According to HISS+SOC, RhAlF6 in R-3 (remark: doubtful: it includes the strain energy of another functional's geometry) has a RhF3–AlF3 mixing energy (R-3c endmembers as reference) of 18.61 meV atom⁻¹.